r2SCAN-D4/SMD//B3LYP-D4 predicts that the aqueous cleavage of the Si-H bond of Si(OSiH3)(SiH3)2-H (a cluster model of silicon's native oxide) by acid hydrolysis with H3O⁺ (explicit solvation by 3 further H2O, 1 mol dm⁻³ etchant, associative mechanism as an alternative to the lowest route found) (remark: this method missed its lab check; a structure keeps a stray imaginary mode; probably too high, as the hydronium must stay beside the bond) has an overall free-energy barrier ΔG‡ (25 °C, largest climb from the reactants or any earlier minimum) of 124.5 kJ mol⁻¹.